HSE06 ΔSCF on r2SCAN+rVV10 geometries gives a Ga atom (in C2H6Ga; bonded to 2 C, and to As of the surface) of reacted GaMe3 (split into C2H6Ga (on As) and CH3 (on Ga)) on clean (110)-oriented GaAs surface (θ = 0.74 nm⁻²) (remark: its lab check passed, but had no case like this; other products may be lower) a core-level Ga 2p3/2 binding-energy shift (relative to the substrate's own line) of 0.58 eV.

r2SCAN ΔSCF on r2SCAN+rVV10 geometries gives a surface Ga atom (bonded to 3 N, and to N of the adsorbate; 0.1 Å below the adsorbate-free surface's top heavy atom) beside reacted SiMe3(NMe2) (split into C4H12NSi (on Ga and N) and CH3 (on Ga)) on clean (10-10)-oriented GaN surface (θ = 1.01 nm⁻²) (remark: its lab check passed, but had no case like this; other products may be lower) a core-level Ga 2p3/2 binding-energy shift (relative to the substrate's own line) of 0.18 eV, an initial-state part of the Ga 2p3/2 shift (relative to the substrate's own line) of 0.08 eV and a final-state (screening) part of the Ga 2p3/2 shift (relative to the substrate's own line) of 0.10 eV.

PBEsol ΔSCF on r2SCAN+rVV10 geometries gives a Ga atom (bonded to 3 C, and to O of the surface) of intact adsorbed GaMe3 on amorphous Al2O3 with 7.2 OH groups/nm² (θ = 0.90 nm⁻²) (remark: not checked against measurements; one small patch, and a learned potential made the glass; the surface is metastable, as it has a lower form; a bond of the surface opens) a core-level Ga 2p3/2 binding-energy shift (relative to Ga bonded to 3 C in gaseous GaMe3) of -2.25 eV.

PBEsol ΔSCF on r2SCAN+rVV10 geometries predicts that a surface Ga atom (bonded to 4 O; 4.7 Å below the adsorbate-free surface's top heavy atom) beside intact adsorbed TaCl5 on amorphous InGaZnO4 with 6.9 OH per nm² (coverage 0.86 per nm²) (remark: its lab check passed, but had no case like this; one small patch, and a learned potential made the glass; the surface is metastable, as it has a lower form; at best metastable, as a reacted form is lower; a bond of the surface opens) has a core-level Ga 2p3/2 binding-energy shift (relative to the substrate's own line) of -0.13 eV.

RPBE ΔSCF on r2SCAN+rVV10 geometries gives a Ga atom (bonded to 3 C) of gaseous tris(tert-butyl)gallium (Ga(tBu)3) (isolated molecule) (remark: its lab check passed, but lacked some of these elements) a core-level Ga 2p3/2 binding-energy shift (relative to Ga bonded to 3 C in gaseous GaMe3) of -0.65 eV.

PBEsol ΔSCF on r2SCAN+rVV10 geometries predicts that a surface Ga atom (bonded to 5 O, and to N of the adsorbate; 1.7 Å below the adsorbate-free surface's top heavy atom) beside the adsorbed product of the step O-H* + Hf(NMe2)4 → O-Hf(NMe2)3* + HNMe2 on hydroxylated β-Ga2O3(010), with 5.8 terminal OH and 5.8 bridging OH per nm² (coverage 0.73 per nm²) (remark: its lab check passed, but had no case like this; the product may have lower forms) has a core-level Ga 2p3/2 binding-energy shift (relative to the substrate's own line) of -0.41 eV.

HSE06 ΔSCF on r2SCAN+rVV10 geometries predicts that a Ga atom (in C2H6GaO; bonded to O and C, and to 2 O of the surface) of the adsorbed product of the step O-GaEt2* + H2O → O-GaEt(OH)* + C2H6 (earlier: GaEt3 binds at O-H and loses Et as C2H6) on α-cristobalite SiO2(101) slab with single (Q3) silanols at a coverage of 4.9 nm⁻² (θ = 0.61 nm⁻²) (remark: not checked against measurements; the product may have lower forms) has a core-level Ga 2p3/2 binding-energy shift (relative to Ga bonded to 3 C in gaseous GaEt3) of 0.83 eV.

RPBE ΔSCF on r2SCAN+rVV10 geometries predicts that a Ga atom (bonded to 3 C, and to O of the surface) of intact adsorbed GaMe3 on Ru(0001)-p(2×2)-O (θ = 1/4, hcp sites) (θ = 0.99 nm⁻²) (remark: not checked against measurements; at best metastable, as a reacted form is lower) has a core-level Ga 2p3/2 binding-energy shift (relative to Ga bonded to 3 C in gaseous GaMe3, after adding the adsorbate-free surface's work function) of -2.05 eV.